| formula | space group | system | method | remark | result |
|---|---|---|---|---|---|
| HfO<sub>6</sub>Pb<sub>2</sub>Sn | Pmm2 | - | PBEsol | - | lattice parameter along the a axis 4.097 Å; b-axis length 8.146 Å; c 4.155 Å; mass density 9.671 g/cm3; mean distance to the closest neighbouring atom 2.131 Å; avg. distance from Hf to its 6 NNs 2.066 Å |
| TaWN2 | Pmn21 | (100) surface, 9.2 Å film | PBEsol | - | WF 3.89 eV |
| Ge<sub>2</sub>NiPd | Pmn2<sub>1</sub> | (100) slab, 5.2 Å thick film | PBE | - | DOS within ~0.2 eV of E<sub>F</sub> 0.434 states/eV per atom |
| CuTa | R-3m | (10-10) slab, 5.6 Å thick film | PBEsol | - | mean distance to the closest neighbouring atom 2.642 Å; slab thickness d between the centres of the outermost atoms 4.477 Å; min. internuclear distance 2.534 Å |
| CuPt-ordered InGaSb2 | R3m | (11-20) surface, 8.9 Å film | PBE | - | valence band maximum below the vacuum level 4.52 eV |
| MgO<sub>3</sub>Zn<sub>2</sub> | Imm2 | (010) slab, 19.6 Å thick film | HSE06@PBE | - | conduction band minimum below the vacuum level 4.46 eV |
| Cu<sub>2</sub>O<sub>6</sub>PtW | R-3 | neutral tungsten monovacancy, 40-atom supercell | PBEsol | doubtful: the moment doesn't fit the electron count, so bands are partly filled on this k-mesh | net spin magnetic moment per cell 2.546 Bohr magnetons; largest atomic spin magnetic moment 0.199 Bohr magnetons |
| Hf2SnSiO8 | Cmm2 | neutral Si-on-Hf antisite (site 1 of 2), 24-atom cell, from the pure elements | MACE-MPA-0 (machine-learned potential) | - | E<sub>form</sub> 4.24 eV |
| ordered AlP<sub>0.25</sub>As<sub>0.75</sub> | Pmm2 | neutral arsenic-on-aluminum antisite defect (next to 2 As and 2 P), 32-atom supercell | PBE0@PBE | doubtful | calculated largest energy gap near the Fermi level 1.262 eV |
| Rh<sub>2</sub>SnV | I4/mmm | (100) slab, 6.0 Å thick film | r2SCAN | - | WF 4.39 eV |
| AlGaSn<sub>6</sub>Zr<sub>10</sub> | P-31m | - | PBEsol | - | E<sub>f</sub> -0.72 eV/atom |
| scandium aluminate | R3c | neutral oxygen monovacancy, 70-atom simulation cell, with respect to the elemental phases | PBEsol | - | E<sub>form</sub> 6.61 eV |
| Cd<sub>2</sub>GeO<sub>6</sub>Si | R3 | neutral hydrogen interstitial, 40-atom supercell | PBEsol | - | calculated largest energy gap near the Fermi level 1.920 eV; calculated gap between the highest occupied and lowest unoccupied levels 0.000 eV |
| Hf4CN3 | Pm-3m | - | PBE | - | volume 11.9 Å3/atom |
| IrNiSi<sub>2</sub> | Pmc2<sub>1</sub> | - | MACE-MPA-0 (machine-learned potential) | - | bulk modulus B 178 GPa |
| B<sub>2</sub>NP | R3m | (11-20) slab, 8.6 Å thick film | HSE06@PBE | - | calculated smallest direct gap 1.828 eV |